First-principles data

formula	symmetry	functional	lowest optical phonon at the zone centre (negative if imaginary) [cm⁻¹]
MoLi₆O₆	R-3	PET-MAD-S 1.6 (machine-learned potential)	189.1
Cu₃Ta	P6₃/mmc	HSE	-48.87